Computed values

MgInAlO₄ (magnesium indium aluminum oxide) (space group No. 10), (001) facet; r²SCAN; ionization potential 6.95 eV
Ni₂Cr₂Ti₂O₉ (nickel chromium titanium oxide) (space group No. 165), (011̄2) facet; r²SCAN+U; ionization potential 5.67 eV
(100) cristobalite-type PON surface (space group No. 24); r²SCAN; ionization potential 8.72 eV
NaAlF₄ (sodium aluminum fluoride) (space group No. 63), (010) facet; r²SCAN+rVV10; ionization potential 8.22 eV